DFT results

AlIn2Ga3As2Sb4 (space group C222); hybrid DFT (HSE06); density of states within about 0.4 eV of the Fermi level 0.333 states/eV per atom
ordered WSi1.5Ge0.5 (space group Amm2); DFT-PBEsol; density of states within about 0.4 eV of the Fermi level 0.365 states/eV per atom
CrP4Si4 (space group P1); hybrid DFT (HSE06); density of states within about 0.4 eV of the Fermi level 0.141 states/eV per atom; spin polarisation near the Fermi level -92.75 %; largest spin moment on one atom 2.378 μB
BaCuNiP4 (space group I-4m2); DFT (LDA); density of states within about 0.4 eV of the Fermi level 0.245 states/eV per atom
Ca4HfN8Nb3 (space group R-3m), O at the N position (next to 3 Ca and 3 Nb), 6.25% O; DFT (LDA); density of states within about 0.4 eV of the Fermi level 0.323 states/eV per atom
PSi3Te4Y8 (space group R-3m), neutral Si interstitial, 32-atom cell; mBEEF; density of states within about 0.4 eV of the Fermi level 0.243 states/eV per atom
Mg2RhZr (space group C2/m), neutral vacancy on the Rh sublattice, 32-atom cell; HSEsol; density of states within about 0.4 eV of the Fermi level 0.455 states/eV per atom
Ge4IrRh (space group Fddd), Al at the Ge position, 1 in 16; DFT (r2SCAN); density of states within about 0.4 eV of the Fermi level 0.402 states/eV per atom
Pt2SSe5Ta (space group P3m1), neutral Ta interstitial, 36-atom cell; mBEEF; density of states within about 0.4 eV of the Fermi level 0.354 states/eV per atom
Cu2SnTe3 (space group Cm), Bi substituting for Cu, 1 in 10; DFT-PBEsol; density of states within about 0.4 eV of the Fermi level 0.391 states/eV per atom
CO5Ti4 (space group P-1); SOGGA11; density of states within about 0.4 eV of the Fermi level 0.405 states/eV per atom
B2Fe5Si (space group Fmmm), Ga at the Si position, 1 in 4; DFT-PBEsol; density of states within about 0.4 eV of the Fermi level 0.900 states/eV per atom; spin polarisation near the Fermi level -40.66 %; net spin moment of the cell 31.71 μB; largest spin moment on one atom 1.929 μB
CoTa2 (space group I4/mcm), Au at the Co position, 1 in 8; DFT-PBEsol; density of states within about 0.4 eV of the Fermi level 0.895 states/eV per atom
δ-Al3Ni2, Sn at the Al position (11-fold site), 1 in 18; HISS; density of states within about 0.4 eV of the Fermi level 0.197 states/eV per atom
CsCl-type CoGa, Ca at the Ga position, 12.5% Ca; DFT-PBEsol; density of states within about 0.4 eV of the Fermi level 0.545 states/eV per atom
AgPd5 (space group P4/mmm), neutral vacancy on the Pd sublattice (site 2 of 3), 54-atom cell; DFT (r2SCAN); density of states within about 0.4 eV of the Fermi level 1.379 states/eV per atom